When ScMn4Ga8 (I4/mmm, tetragonal) is calculated with r2SCAN meta-GGA, the density is 6.95 g/cm³, the energy above competing phases is 58 meV/atom, the cohesive energy is 3.30 eV/atom and the states at Fermi level is 0.46 per eV per atom.
When CaSO4 (I41/a, tetragonal) is calculated with DFT (PBE), the density is 3.17 g/cm³, the energy above competing phases is 70 meV/atom and the cohesive energy is 5.02 eV/atom. When CaSO4 (Cmcm) is measured, the density is 2.96 g/cm³ (anhydrous) and the cohesive energy is 2887.8 kJ/mol (298 K, enthalpy of atomisation at 298.15 K).
We ran HSE06 hybrid DFT on quadruple perovskite CeCu3Cr4O12 and found that its density is 6.31 g/cm³.
When GdTiNbN4 (Amm2, orthorhombic) is calculated with r2SCAN meta-GGA, the density is 7.27 g/cm³, the cohesive energy is 6.42 eV/atom and the states at Fermi level is 0.03 per eV per atom.
We ran r2SCAN meta-GGA on Cs4RaU3O12 (Fmm2, orthorhombic) and found that its density is 6.55 g/cm³, its energy above competing phases is 52 meV/atom and its cohesive energy is 5.69 eV/atom.
We ran r²SCAN+rVV10 on Heusler Rh2MnGe (Fm-3m, cubic) and found that its density is 10.17 g/cm³, its energy above competing phases is -20 meV/atom, its cohesive energy is 5.39 eV/atom and its states at Fermi level is 0.28 per eV per atom.
We ran r²SCAN+rVV10 on LiHfI4 (P-1) and found that its density is 5.80 g/cm³, its energy above competing phases is 85 meV/atom and its cohesive energy is 3.39 eV/atom.
When VFe2B2 (Pmma, orthorhombic) is calculated with r2SCAN meta-GGA, the density is 6.59 g/cm³, the energy above competing phases is 35 meV/atom, the cohesive energy is 5.75 eV/atom and the states at Fermi level is 0.34 per eV per atom.
When SiH3Cl (Cmc21, orthorhombic) is calculated with r²SCAN+D4, the density is 1.38 g/cm³ and the energy above competing phases is -7 meV/atom.
We ran r²SCAN+rVV10 on BiSc2Se3I3 (P21/m, monoclinic) and found that its density is 5.16 g/cm³, its energy above competing phases is 34 meV/atom and its cohesive energy is 3.90 eV/atom.
We ran r²SCAN+rVV10 on Cs2PdBr5 (P4/mmm, tetragonal) and found that its density is 4.39 g/cm³, its energy above competing phases is 1 meV/atom, its cohesive energy is 2.95 eV/atom and its states at Fermi level is 0.07 per eV per atom.
We ran r2SCAN meta-GGA on CuZn3 (R-3m, rhombohedral) and found that its density is 8.11 g/cm³, its energy above competing phases is 75 meV/atom, its cohesive energy is 2.09 eV/atom and its states at Fermi level is 0.24 per eV per atom.
When TiPdAl (P63/mmc, hexagonal) is calculated with r2SCAN meta-GGA, the density is 6.54 g/cm³, the energy above competing phases is -19 meV/atom, the cohesive energy is 4.82 eV/atom and the states at Fermi level is 0.65 per eV per atom.
We ran r²SCAN+U on FeCr2O4 (Cmcm, orthorhombic) and found that its density is 5.55 g/cm³. When FeCr2O4 (spinel, Fd-3m) is measured, the density is 4.9 g/cm³.
We ran r²SCAN+rVV10 on LiAgCu2O4 (C2/m, monoclinic) and found that its density is 6.13 g/cm³ and its cohesive energy is 3.95 eV/atom.
We ran DFT (PBE) on Heusler Ni2TiAl and found that its density is 6.22 g/cm³, its cohesive energy is 5.18 eV/atom and its states at Fermi level is 0.90 per eV per atom. In the lab, Ni2TiAl (Fm-3m) shows a density of 6.38 g/cm³ (DO3).